compound & space group & case & functional & electronic density of states near the Fermi level (within about 0.2 eV) [states/eV per atom] & average v$_{F}$ [10⁵ m/s] & spin polarisation near the Fermi level [%] & max. atomic spin moment m$_{s}$ [Bohr magnetons] \\
\hline
NiPd & P$\bar{3}$m1 & under biaxial strain of -1% in the (0001) plane & DFT (PBE) & 1.913 & 2.170 & -73.26 & 0.816 \\